aqueous reaction of H3PO4 with Si(OH)3–NHSi(NH2)3 (a molecular model of silicon nitride) to cleave the Si–N linkage, plus 3 explicit H2O, etchant conc. 1 M, proceeding associatively by PBE0-D3(BJ)/SMD//B3LYP-D4 (remark: this method missed its lab check; the change with temperature is unreliable; ωB97M-V's Si-N barriers are far below those from measured etch rates) → lg(k/s⁻¹) per bond from Eyring theory at 80 °C and c(etchant) = 1 mol/L 3.9, lg(k/s⁻¹) per bond from Eyring theory at 160 °C and c(etchant) = 1 mol/L 5.7
water-induced B-N bond scission in the B(OH)2-NHBH2 model cluster for boron nitride, aqueous phase, 3 additional explicit water molecules, pure water, associative mechanism by r²SCAN-D4/SMD//B3LYP-D4 (remark: this method missed its lab check; a lower path may exist) → per-bond log10 TST rate (rate in s⁻¹) in water alone at T = 25 °C -2.4
HF-induced splitting of Ge(OGeH3)2(OH)-OGeH3 (GeO2 model cluster) at its Ge–O bond under aqueous conditions, plus 3 explicit H2O, etchant conc. 1 M, proceeding associatively by LC-ωPBE-D3(BJ)/SMD//B3LYP-D4 (remark: this method missed its lab check; the change with temperature is unreliable) → lg(k/s⁻¹) per bond from Eyring theory at 80 °C and c(etchant) = 1 mol/L 3.7
the aqueous cleavage of the Ta-O bond of TaO(OH)2-OTaO(OH)2 (a cluster model of Ta2O5) by HO2⁻ (keeping its O-O bond), 3 further explicit waters, etchant at 1 mol/L, a path on which the metal first binds the new group by r²SCAN-D4/SMD//B3LYP-D4 (remark: this method missed its lab check; the change with temperature is unreliable; the metal has fewer neighbors than in many solids, so may react far more easily than its film; the metal may hold too few waters; ωB97M-V's barriers on metals are below measured ones; forms with a further bridge, which can be much lower, were left out) → lg(k/s⁻¹) per bond from Eyring theory at 80 °C and c(etchant) = 1 mol/L 2.7
breaking of the silicon-silicon bond in SiH(OH)2-SiH3 (a molecular model of silicon) by the NH2O⁻ ion in water, plus 3 explicit H2O, etchant conc. 1 M, proceeding associatively by PBE0-D3(BJ)/SMD//B3LYP-D4 (remark: this method missed its lab check; the change with temperature is unreliable) → lg(k/s⁻¹) per bond from Eyring theory at 80 °C and c(etchant) = 1 mol/L 6.7
aqueous Si-Si bond oxidation reaction SiH2F-SiH3 + H2SO5 (cluster model of silicon), multi-step oxidation pathway, 3 extra explicit waters, 1 mol L⁻¹ pre-associated etchant by LC-ωPBE-D3(BJ)/SMD//B3LYP-D4 (remark: this method missed its lab check; the change with temperature is unreliable) → log10 of the Eyring rate constant per bond (s⁻¹) at 80 °C and 1 M preassociated etchant -3.8, log10 of the Eyring rate constant per bond (s⁻¹) at 130 °C and 1 M preassociated etchant -2.8
the aqueous cleavage of the Si-F bond of Si(OH)3-F by water, 6 further explicit waters, in pure water, associative path by PBE0-D3(BJ)/SMD//B3LYP-D4 (remark: this method missed its lab check; the change with temperature is unreliable) → per-bond log10 TST rate (rate in s⁻¹) in water alone at T = 80 °C 2.2, per-bond log10 TST rate (rate in s⁻¹) in water alone at T = 160 °C 2.2
aqueous peracetic acid–HF oxidation of the Ge–H bond of Ge(SiH3)3–H as a molecular model of SiGe, concerted oxidation pathway, 3 extra explicit waters, 1 mol L⁻¹ pre-associated etchant by r²SCAN-D4/SMD//B3LYP-D4 (remark: this method missed its lab check; the change with temperature is unreliable; B3LYP-D4 and ωB97M-V disagree, so the saddle may be misplaced; ωB97M-V's barriers for Ge and SiGe are far above those from measured etch rates) → log10 of the Eyring rate constant per bond (s⁻¹) at 80 °C and 1 M preassociated etchant 2.0
Si–O bond cleavage in Si(OH)3-OSi(OH)3 (a cluster model of SiO2) by H3PO4 together with H3O⁺ in aqueous solution, extra explicit H2O: 3, etchant: 1 mol/L, preassociated, mechanism: associative by ωB97M-V/C-PCM//B3LYP-D4 (remark: this method missed its lab check; the change with temperature is unreliable) → log10 of the Eyring rate constant per bond (s⁻¹) at 80 °C and 1 M preassociated etchant -0.7, log10 of the Eyring rate constant per bond (s⁻¹) at 160 °C and 1 M preassociated etchant -0.5
breaking of the Si-O bond in a cluster model of SiO2, Si(OH)2F-OSiH3, on reaction with F⁻ in the aqueous phase, plus 2 explicit H2O, etchant conc. 1 M, proceeding associatively by ωB97M-V/C-PCM//B3LYP-D4 (remark: this method missed its lab check; the change with temperature is unreliable) → lg(k/s⁻¹) per bond from Eyring theory at 80 °C and c(etchant) = 1 mol/L 4.7
aqueous cleavage of the Si-O bond of Si(CH2CH2CF3)(OH)2-OSiH3 (a cluster model of a low-k film or a silane's monolayer) by water (helped by H3PO4), plus 3 explicit H2O, etchant conc. 1 M, proceeding associatively by r²SCAN-D4/SMD//B3LYP-D4 (remark: this method missed its lab check; the change with temperature is unreliable) → lg(k/s⁻¹) per bond from Eyring theory at 80 °C and c(etchant) = 1 mol/L -1.4, lg(k/s⁻¹) per bond from Eyring theory at 160 °C and c(etchant) = 1 mol/L -1.1
reaction of the HF2⁻ anion with Hf(OH)3–OHf(OH)3 (model compound for HfO2) that cleaves the Hf–O linkage in water, 4 added explicit waters, c(etchant) = 1 mol/L, via initial addition of the new group to the metal by ωB97M-V/C-PCM//B3LYP-D4 (remark: this method missed its lab check; the change with temperature is unreliable; the metal has fewer neighbors than in many solids, so may react far more easily than its film; the metal may hold too few waters; ωB97M-V's barriers on metals are below measured ones; forms with a further bridge, which can be much lower, were left out) → lg(k/s⁻¹) per bond from Eyring theory at 80 °C and c(etchant) = 1 mol/L 5.4
neutral hydrolysis of the Si–O bond in the Zr silicate model cluster SiF3-OZr(OH)3 in water, 3 additional explicit water molecules, pure water, associative mechanism by r²SCAN-D4/SMD//B3LYP-D4 (remark: this method missed its lab check; the change with temperature is unreliable; the metal has fewer neighbors than in many solids, so may react far more easily than its film; the metal may hold too few waters; forms with a further bridge, which can be much lower, were left out) → per-bond log10 TST rate (rate in s⁻¹) in water alone at T = 80 °C 6.1, per-bond log10 TST rate (rate in s⁻¹) in water alone at T = 160 °C 7.3
the aqueous cleavage of the Si-H bond of Si(SiH3)(OH)2-H (a cluster model of silicon) by water (helped by H3PO4), 3 further explicit waters, etchant at 1 mol/L, associative path by PBE0-D3(BJ)/SMD//B3LYP-D4 (remark: this method missed its lab check; the change with temperature is unreliable) → lg(k/s⁻¹) per bond from Eyring theory at 80 °C and c(etchant) = 1 mol/L -0.4, lg(k/s⁻¹) per bond from Eyring theory at 160 °C and c(etchant) = 1 mol/L 0.2
aqueous reaction of H3PO4 with Si(OH)3–NHSiH3 (a molecular model of silicon nitride) to cleave the Si–N linkage, etchant 1 mol dm⁻³, 1 additional explicit solvent water, associative mechanism by r²SCAN-D4/SMD//B3LYP-D4 (remark: this method missed its lab check; the change with temperature is unreliable; ωB97M-V's Si-N barriers are far below those from measured etch rates) → lg(k/s⁻¹) per bond from Eyring theory at 80 °C and c(etchant) = 1 mol/L 6.9, lg(k/s⁻¹) per bond from Eyring theory at 160 °C and c(etchant) = 1 mol/L 6.2
Si–O bond cleavage in Si(OH)3-OTi(OH)3 (titanium silicate cluster model) by H3PO4 in aqueous solution, plus 3 explicit H2O, etchant conc. 1 M, proceeding associatively by PBE0-D3(BJ)/SMD//B3LYP-D4 (remark: this method missed its lab check; the metal has fewer neighbors than in many solids, so may react far more easily than its film; the metal may hold too few waters; forms with a further bridge, which can be much lower, were left out) → lg(k/s⁻¹) per bond from Eyring theory at 25 °C and c(etchant) = 1 mol/L 1.4